We ran DFT (r2SCAN) on a neutral vacancy on the Au sublattice (V_Au) in MgYAu2 (P4/mmm) (32-atom host supercell) (remark: doubtful: a label or description may not fit the structure that was computed) and found that its mean outward shift of the defect site's first shell of neighbours is -0.032 Å. We ran DFT (r2SCAN) on neutral antisite Hf on the Mg sublattice (Hf_Mg) (site 1 of 2) in Mg3Hf2TaN6 (C2/m) (36-atom host supercell) and found that its mean outward shift of the defect site's first shell of neighbours is -0.023 Å and its largest shift of a host atom is 0.111 Å.